Calculated properties

[r2SCAN + T-matrix and Boltzmann transport] zinc-blende BP [F-43m], Y on the B site, neutral, Y relaxed off the site, 1e20 defects/cm³ (remark: this method missed its lab check): mean phonon scattering rate at 1.5 THz due solely to defect-induced IFC changes = 0.24 ns⁻¹, mean phonon scattering rate at 2 THz due solely to defect-induced IFC changes = 0.82 ns⁻¹, mean phonon scattering rate at 3 THz due solely to defect-induced IFC changes = 9.8 ns⁻¹, mean phonon scattering rate at 4 THz due solely to defect-induced IFC changes = 99 ns⁻¹, mean phonon scattering rate at 6 THz due solely to defect-induced IFC changes = 130 ns⁻¹, mean phonon scattering rate at 8 THz due solely to defect-induced IFC changes = 150 ns⁻¹
[PBEsol (partly with r2SCAN force constants) + T-matrix and Boltzmann transport] zinc-blende InP [F-43m], Ti on the In site, charge +1, no free-carrier scattering, 1e20 defects/cm³ (remark: the same calculation in r2SCAN missed its lab check on dopants that give free carriers; the defect's scattering is probably a little low): mean phonon scattering rate at 0.5 THz due solely to defect-induced IFC changes = 0.082 ns⁻¹, mean phonon scattering rate at 1 THz due solely to defect-induced IFC changes = 2.5 ns⁻¹, mean phonon scattering rate at 1.5 THz due solely to defect-induced IFC changes = 24 ns⁻¹, mean phonon scattering rate at 2 THz due solely to defect-induced IFC changes = 51 ns⁻¹, mean phonon scattering rate at 3 THz due solely to defect-induced IFC changes = 4.5 ns⁻¹
[HSE06 (partly with r2SCAN force constants) + T-matrix and Boltzmann transport] wurtzite AlN [P63mc], Se on N's site, charge -1, no free-carrier scattering, 1e20 defects/cm³ (remark: the same calculation in r2SCAN missed its lab check on dopants that give free carriers; the defect's scattering is probably a little low): mean phonon scattering rate at 2 THz due solely to defect-induced IFC changes = 0.54 ns⁻¹, mean phonon scattering rate at 3 THz due solely to defect-induced IFC changes = 2.9 ns⁻¹, mean phonon scattering rate at 4 THz due solely to defect-induced IFC changes = 11 ns⁻¹, mean phonon scattering rate at 6 THz due solely to defect-induced IFC changes = 130 ns⁻¹, mean phonon scattering rate at 8 THz due solely to defect-induced IFC changes = 170 ns⁻¹, mean phonon scattering rate at 12 THz due solely to defect-induced IFC changes = 140 ns⁻¹
[PBEsol (partly with r2SCAN force constants) + T-matrix and Boltzmann transport] zinc-blende GaAs, Er on the Ga site, neutral, 1e20 defects/cm³ (remark: the same calculation in r2SCAN missed its lab check; from a small supercell, whose images affect the defect strongly): mean phonon scattering rate at 0.5 THz due solely to defect-induced IFC changes = 0.21 ns⁻¹, mean phonon scattering rate at 1 THz due solely to defect-induced IFC changes = 6.5 ns⁻¹, mean phonon scattering rate at 1.5 THz due solely to defect-induced IFC changes = 170 ns⁻¹, mean phonon scattering rate at 2 THz due solely to defect-induced IFC changes = 89 ns⁻¹, mean phonon scattering rate at 3 THz due solely to defect-induced IFC changes = 44 ns⁻¹, mean phonon scattering rate at 4 THz due solely to defect-induced IFC changes = 4.6 ns⁻¹
[r2SCAN + T-matrix and Boltzmann transport] zinc-blende GaP [F-43m], Ti on Ga's site, charge +1, no free-carrier scattering, 1e20 defects/cm³ (remark: this method missed its lab check on dopants that give free carriers; the defect's scattering is probably a little low): mean phonon scattering rate at 0.5 THz due solely to defect-induced IFC changes = 0.020 ns⁻¹, mean phonon scattering rate at 1 THz due solely to defect-induced IFC changes = 0.36 ns⁻¹, mean phonon scattering rate at 1.5 THz due solely to defect-induced IFC changes = 2.3 ns⁻¹, mean phonon scattering rate at 2 THz due solely to defect-induced IFC changes = 9.9 ns⁻¹, mean phonon scattering rate at 3 THz due solely to defect-induced IFC changes = 47 ns⁻¹
[r2SCAN + T-matrix and Boltzmann transport] zinc-blende Ge0.5Si0.5, Nb on the Ge site, ordered model, charge +1, Nb relaxed off the site, no free-carrier scattering, 1e20 defects/cm³ (remark: this method missed its lab check on dopants that give free carriers; the real, disordered material conducts heat much less well): mean phonon scattering rate at 0.5 THz due solely to defect-induced IFC changes = 0.034 ns⁻¹, mean phonon scattering rate at 1 THz due solely to defect-induced IFC changes = 0.59 ns⁻¹, mean phonon scattering rate at 1.5 THz due solely to defect-induced IFC changes = 3.8 ns⁻¹, mean phonon scattering rate at 2 THz due solely to defect-induced IFC changes = 21 ns⁻¹, mean phonon scattering rate at 3 THz due solely to defect-induced IFC changes = 75 ns⁻¹, mean phonon scattering rate at 4 THz due solely to defect-induced IFC changes = 62 ns⁻¹
[r2SCAN + T-matrix and Boltzmann transport] BN [F-43m], Ge on B's site, charge +1, no free-carrier scattering, 1e20 defects/cm³ (remark: this method missed its lab check on dopants that give free carriers; the defect's scattering is probably a little low): mean phonon scattering rate at 3 THz due solely to defect-induced IFC changes = 0.031 ns⁻¹, mean phonon scattering rate at 4 THz due solely to defect-induced IFC changes = 0.10 ns⁻¹, mean phonon scattering rate at 6 THz due solely to defect-induced IFC changes = 0.63 ns⁻¹, mean phonon scattering rate at 8 THz due solely to defect-induced IFC changes = 2.5 ns⁻¹, mean phonon scattering rate at 12 THz due solely to defect-induced IFC changes = 25 ns⁻¹, mean phonon scattering rate at 16 THz due solely to defect-induced IFC changes = 78 ns⁻¹
[HSE06 (partly with r2SCAN force constants) + T-matrix and Boltzmann transport] alpha-Ga2O3, H at an interstitial site, charge +1, no free-carrier scattering, 1e20 defects/cm³ (remark: the same calculation in r2SCAN missed its lab check on dopants that give free carriers; the defect's scattering is probably a little low): mean phonon scattering rate at 1.5 THz due solely to defect-induced IFC changes = 0.74 ns⁻¹, mean phonon scattering rate at 2 THz due solely to defect-induced IFC changes = 2.8 ns⁻¹, mean phonon scattering rate at 3 THz due solely to defect-induced IFC changes = 30 ns⁻¹, mean phonon scattering rate at 4 THz due solely to defect-induced IFC changes = 48 ns⁻¹, mean phonon scattering rate at 6 THz due solely to defect-induced IFC changes = 41 ns⁻¹, mean phonon scattering rate at 8 THz due solely to defect-induced IFC changes = 82 ns⁻¹
[HSE06 (partly with r2SCAN force constants) + T-matrix and Boltzmann transport] alpha-Al2O3, Ce on the Al site, charge +1, no free-carrier scattering, 1e20 defects/cm³ (remark: the same calculation in r2SCAN missed its lab check on dopants that give free carriers; the defect's scattering is probably a little low): mean phonon scattering rate at 2 THz due solely to defect-induced IFC changes = 0.94 ns⁻¹, mean phonon scattering rate at 3 THz due solely to defect-induced IFC changes = 5.6 ns⁻¹, mean phonon scattering rate at 4 THz due solely to defect-induced IFC changes = 26 ns⁻¹, mean phonon scattering rate at 6 THz due solely to defect-induced IFC changes = 180 ns⁻¹, mean phonon scattering rate at 8 THz due solely to defect-induced IFC changes = 170 ns⁻¹, mean phonon scattering rate at 12 THz due solely to defect-induced IFC changes = 180 ns⁻¹
[r2SCAN + T-matrix and Boltzmann transport] zinc-blende AlP [F-43m], Na on Al's site, charge -2, no free-carrier scattering, 1e20 defects/cm³ (remark: this method missed its lab check on dopants that give free carriers; the defect's scattering is probably a little low): mean phonon scattering rate at 1 THz due solely to defect-induced IFC changes = 0.29 ns⁻¹, mean phonon scattering rate at 1.5 THz due solely to defect-induced IFC changes = 2.0 ns⁻¹, mean phonon scattering rate at 2 THz due solely to defect-induced IFC changes = 16 ns⁻¹, mean phonon scattering rate at 3 THz due solely to defect-induced IFC changes = 100 ns⁻¹, mean phonon scattering rate at 4 THz due solely to defect-induced IFC changes = 120 ns⁻¹, mean phonon scattering rate at 6 THz due solely to defect-induced IFC changes = 93 ns⁻¹
[r2SCAN + T-matrix and Boltzmann transport] AlSb (aluminum antimonide) [F-43m], Ga on the Al site, neutral, 1e20 defects/cm³ (remark: this method missed its lab check): mean phonon scattering rate at 0.5 THz due solely to defect-induced IFC changes = 0.00037 ns⁻¹, mean phonon scattering rate at 1 THz due solely to defect-induced IFC changes = 0.011 ns⁻¹, mean phonon scattering rate at 1.5 THz due solely to defect-induced IFC changes = 0.14 ns⁻¹, mean phonon scattering rate at 2 THz due solely to defect-induced IFC changes = 1.2 ns⁻¹, mean phonon scattering rate at 3 THz due solely to defect-induced IFC changes = 0.91 ns⁻¹
[PBEsol (partly with r2SCAN force constants) + T-matrix and Boltzmann transport] 3C-SiC, La on the C site, charge +3, La relaxed off the site, no free-carrier scattering, 1e20 defects/cm³ (remark: the same calculation in r2SCAN missed its lab check on dopants that give free carriers; the defect's scattering is probably a little low; from a small supercell, whose images affect the defect strongly): mean phonon scattering rate at 2 THz due solely to defect-induced IFC changes = 0.61 ns⁻¹, mean phonon scattering rate at 3 THz due solely to defect-induced IFC changes = 4.6 ns⁻¹, mean phonon scattering rate at 4 THz due solely to defect-induced IFC changes = 39 ns⁻¹, mean phonon scattering rate at 6 THz due solely to defect-induced IFC changes = 170 ns⁻¹, mean phonon scattering rate at 8 THz due solely to defect-induced IFC changes = 210 ns⁻¹, mean phonon scattering rate at 12 THz due solely to defect-induced IFC changes = 210 ns⁻¹
[HSE06 (partly with r2SCAN force constants) + T-matrix and Boltzmann transport] diamond cubic Si [Fd-3m], substitutional Zn dopant, charge -2, no free-carrier scattering, 1e20 defects/cm³ (remark: the same calculation in r2SCAN missed its lab check on dopants that give free carriers): mean phonon scattering rate at 1 THz due solely to defect-induced IFC changes = 0.046 ns⁻¹, mean phonon scattering rate at 1.5 THz due solely to defect-induced IFC changes = 0.24 ns⁻¹, mean phonon scattering rate at 2 THz due solely to defect-induced IFC changes = 0.86 ns⁻¹, mean phonon scattering rate at 3 THz due solely to defect-induced IFC changes = 12 ns⁻¹, mean phonon scattering rate at 4 THz due solely to defect-induced IFC changes = 110 ns⁻¹, mean phonon scattering rate at 6 THz due solely to defect-induced IFC changes = 67 ns⁻¹
[PBEsol (partly with r2SCAN force constants) + T-matrix and Boltzmann transport] zinc-blende GaSb [F-43m], Al on the Ga site, neutral, 1e20 defects/cm³ (remark: the same calculation in r2SCAN missed its lab check; the host's gap nearly or wholly closes in this functional): mean phonon scattering rate at 0.5 THz due solely to defect-induced IFC changes = 0.0010 ns⁻¹, mean phonon scattering rate at 1 THz due solely to defect-induced IFC changes = 0.038 ns⁻¹, mean phonon scattering rate at 1.5 THz due solely to defect-induced IFC changes = 1.2 ns⁻¹, mean phonon scattering rate at 2 THz due solely to defect-induced IFC changes = 1.0 ns⁻¹, mean phonon scattering rate at 3 THz due solely to defect-induced IFC changes = 0.083 ns⁻¹
[r2SCAN + T-matrix and Boltzmann transport] rutile SnO2 [P42/mnm], Ga on Sn's site, charge -1, no free-carrier scattering, 1e20 defects/cm³ (remark: this method missed its lab check on dopants that give free carriers; the defect's scattering is probably a little low): mean phonon scattering rate at 1.5 THz due solely to defect-induced IFC changes = 0.24 ns⁻¹, mean phonon scattering rate at 2 THz due solely to defect-induced IFC changes = 0.79 ns⁻¹, mean phonon scattering rate at 3 THz due solely to defect-induced IFC changes = 6.0 ns⁻¹, mean phonon scattering rate at 4 THz due solely to defect-induced IFC changes = 22 ns⁻¹, mean phonon scattering rate at 6 THz due solely to defect-induced IFC changes = 30 ns⁻¹, mean phonon scattering rate at 8 THz due solely to defect-induced IFC changes = 46 ns⁻¹
[PBEsol (partly with r2SCAN force constants) + T-matrix and Boltzmann transport] wurtzite BeO, Si on the Be site, charge +2, no free-carrier scattering, 1e20 defects/cm³ (remark: the same calculation in r2SCAN missed its lab check on dopants that give free carriers; the defect's scattering is probably a little low; the force constants are rough): mean phonon scattering rate at 3 THz due solely to defect-induced IFC changes = 0.14 ns⁻¹, mean phonon scattering rate at 4 THz due solely to defect-induced IFC changes = 0.49 ns⁻¹, mean phonon scattering rate at 6 THz due solely to defect-induced IFC changes = 2.7 ns⁻¹, mean phonon scattering rate at 8 THz due solely to defect-induced IFC changes = 9.3 ns⁻¹, mean phonon scattering rate at 12 THz due solely to defect-induced IFC changes = 50 ns⁻¹, mean phonon scattering rate at 16 THz due solely to defect-induced IFC changes = 170 ns⁻¹
[HSE06 (partly with r2SCAN force constants) + T-matrix and Boltzmann transport] cubic diamond (C), substitutional Cu dopant, neutral, 3 unpaired electrons, 1e20 defects/cm³ (remark: the same calculation in r2SCAN missed its lab check; leaves out scattering by the defect's spin or reorientation; from a small supercell, whose images affect the defect strongly): mean phonon scattering rate at 4 THz due solely to defect-induced IFC changes = 0.23 ns⁻¹, mean phonon scattering rate at 6 THz due solely to defect-induced IFC changes = 1.3 ns⁻¹, mean phonon scattering rate at 8 THz due solely to defect-induced IFC changes = 5.1 ns⁻¹, mean phonon scattering rate at 12 THz due solely to defect-induced IFC changes = 150 ns⁻¹, mean phonon scattering rate at 16 THz due solely to defect-induced IFC changes = 130 ns⁻¹, mean phonon scattering rate at 24 THz due solely to defect-induced IFC changes = 97 ns⁻¹
[HSE06 (partly with r2SCAN force constants) + T-matrix and Boltzmann transport] cubic BAs, P on the B site, neutral, 1e20 defects/cm³ (remark: the same calculation in r2SCAN missed its lab check; rough, as its electronic state depends on the k-points; the force constants are rough): mean phonon scattering rate at 1.5 THz due solely to defect-induced IFC changes = 12 ns⁻¹, mean phonon scattering rate at 2 THz due solely to defect-induced IFC changes = 230 ns⁻¹, mean phonon scattering rate at 3 THz due solely to defect-induced IFC changes = 170 ns⁻¹, mean phonon scattering rate at 4 THz due solely to defect-induced IFC changes = 75 ns⁻¹, mean phonon scattering rate at 6 THz due solely to defect-induced IFC changes = 68 ns⁻¹, mean phonon scattering rate at 8 THz due solely to defect-induced IFC changes = 65 ns⁻¹
[r2SCAN + T-matrix and Boltzmann transport] α-GaN, Mo on the Ga site, charge +1, 2 unpaired electrons, no free-carrier scattering, 1e20 defects/cm³ (remark: this method missed its lab check on dopants that give free carriers; the defect's scattering is probably a little low; leaves out scattering by the defect's spin or reorientation): mean phonon scattering rate at 1 THz due solely to defect-induced IFC changes = 0.055 ns⁻¹, mean phonon scattering rate at 1.5 THz due solely to defect-induced IFC changes = 0.30 ns⁻¹, mean phonon scattering rate at 2 THz due solely to defect-induced IFC changes = 1.1 ns⁻¹, mean phonon scattering rate at 3 THz due solely to defect-induced IFC changes = 13 ns⁻¹, mean phonon scattering rate at 4 THz due solely to defect-induced IFC changes = 47 ns⁻¹, mean phonon scattering rate at 6 THz due solely to defect-induced IFC changes = 23 ns⁻¹
[HSE06 (partly with r2SCAN force constants) + T-matrix and Boltzmann transport] wurtzite ZnO [P6_3mc], Sn on the Zn site, charge +2, no free-carrier scattering, 1e20 defects/cm³ (remark: the same calculation in r2SCAN missed its lab check on dopants that give free carriers; the defect's scattering is probably a little low; the change in the bonds probably reaches beyond the atoms calculated): mean phonon scattering rate at 1.5 THz due solely to defect-induced IFC changes = 1.5 ns⁻¹, mean phonon scattering rate at 2 THz due solely to defect-induced IFC changes = 5.2 ns⁻¹, mean phonon scattering rate at 3 THz due solely to defect-induced IFC changes = 40 ns⁻¹, mean phonon scattering rate at 4 THz due solely to defect-induced IFC changes = 38 ns⁻¹
[HSE06 (partly with r2SCAN force constants) + T-matrix and Boltzmann transport] ZnInGaO4 (zinc indium gallium oxide) [R3m], Fe on the In site, ordered model, charge +2, 3 unpaired electrons, no free-carrier scattering, 1e20 defects/cm³ (remark: the same calculation in r2SCAN missed its lab check on dopants that give free carriers; the defect's scattering is probably a little low; leaves out scattering by the defect's spin or reorientation; the change in the bonds probably reaches beyond the atoms calculated; the real, disordered material conducts heat much less well): mean phonon scattering rate at 0.5 THz due solely to defect-induced IFC changes = 0.034 ns⁻¹, mean phonon scattering rate at 1 THz due solely to defect-induced IFC changes = 0.46 ns⁻¹, mean phonon scattering rate at 1.5 THz due solely to defect-induced IFC changes = 2.3 ns⁻¹, mean phonon scattering rate at 2 THz due solely to defect-induced IFC changes = 8.3 ns⁻¹, mean phonon scattering rate at 3 THz due solely to defect-induced IFC changes = 61 ns⁻¹, mean phonon scattering rate at 4 THz due solely to defect-induced IFC changes = 88 ns⁻¹
[PBEsol (partly with r2SCAN force constants) + T-matrix and Boltzmann transport] Ge-I, Li at an interstitial site, charge +1, no free-carrier scattering, 1e20 defects/cm³ (remark: the same calculation in r2SCAN missed its lab check on dopants that give free carriers; the host's gap nearly or wholly closes in this functional): mean phonon scattering rate at 0.5 THz due solely to defect-induced IFC changes = 0.0019 ns⁻¹, mean phonon scattering rate at 1 THz due solely to defect-induced IFC changes = 0.045 ns⁻¹, mean phonon scattering rate at 1.5 THz due solely to defect-induced IFC changes = 0.58 ns⁻¹, mean phonon scattering rate at 2 THz due solely to defect-induced IFC changes = 8.2 ns⁻¹, mean phonon scattering rate at 3 THz due solely to defect-induced IFC changes = 25 ns⁻¹, mean phonon scattering rate at 4 THz due solely to defect-induced IFC changes = 5.3 ns⁻¹
[HSE06 (partly with r2SCAN force constants) + T-matrix and Boltzmann transport] β-Si3N4, Ta on the Si site, charge +1, no free-carrier scattering, 1e20 defects/cm³ (remark: the same calculation in r2SCAN missed its lab check on dopants that give free carriers; the defect's scattering is probably a little low; this method makes the pure crystal's conductivity far too high): mean phonon scattering rate at 2 THz due solely to defect-induced IFC changes = 0.86 ns⁻¹, mean phonon scattering rate at 3 THz due solely to defect-induced IFC changes = 11 ns⁻¹, mean phonon scattering rate at 4 THz due solely to defect-induced IFC changes = 17 ns⁻¹, mean phonon scattering rate at 6 THz due solely to defect-induced IFC changes = 97 ns⁻¹, mean phonon scattering rate at 8 THz due solely to defect-induced IFC changes = 95 ns⁻¹, mean phonon scattering rate at 12 THz due solely to defect-induced IFC changes = 74 ns⁻¹
[r2SCAN + T-matrix and Boltzmann transport] rock-salt MgO, Pb on the Mg site, neutral, 1e20 defects/cm³ (remark: this method missed its lab check): mean phonon scattering rate at 2 THz due solely to defect-induced IFC changes = 0.39 ns⁻¹, mean phonon scattering rate at 3 THz due solely to defect-induced IFC changes = 2.2 ns⁻¹, mean phonon scattering rate at 4 THz due solely to defect-induced IFC changes = 9.2 ns⁻¹, mean phonon scattering rate at 6 THz due solely to defect-induced IFC changes = 140 ns⁻¹, mean phonon scattering rate at 8 THz due solely to defect-induced IFC changes = 140 ns⁻¹, mean phonon scattering rate at 12 THz due solely to defect-induced IFC changes = 190 ns⁻¹